Crystal  System  Functional  Remark  Result
free-standing (111) slab of monoclinic (P21/c) HfO<sub>2</sub> with 5 cation layers  with 4 HF taken up on each face per 49 Å² cell  r2SCAN+rVV10  not checked against measurements  mean bond distance for surface fluorine with 1 nearest-neighbour cation 1.99 Å; mean QTAIM charge of surface fluorine bonded to 1 cation -0.74 e; average bond length of 2-fold coordinated surface F 2.07 Å; Bader partial charge averaged over surface fluorine atoms bridging 2 cations -0.76 e; average bond length of 3-fold coordinated surface O 2.07 Å; Bader partial charge averaged over surface oxygen atoms bridging 3 cations -1.29 e
free-standing Hf<sub>0.5</sub>Zr<sub>0.5</sub>O<sub>2</sub> slab (parent phase: polar orthorhombic Pca21, orientation: (101), cation layers: 6)  polar axis c, Hf and Zr in alternate planes, with 1 × (F⁻ added on the positive face and O replaced by F on the negative face) per 37 Å² cell  r2SCAN+rVV10  not checked against measurements  mean bond length of F bound to 1 cation (at the polarization's positive face) 1.93 Å; mean Bader charge of F bound to 1 cation (at the polarization's positive face) -0.73 e; ⟨d<sub>M</sub>–O⟩ for μ_2-O at the positive polar surface 2.01 Å; mean Bader charge q<sub>B</sub> of μ_2-O at the surface on the positive side of the polarization -1.27 e; ⟨d<sub>M</sub>–O⟩ for μ_3-O at the positive polar surface 2.13 Å; mean Bader charge q<sub>B</sub> of μ_3-O at the surface on the positive side of the polarization -1.31 e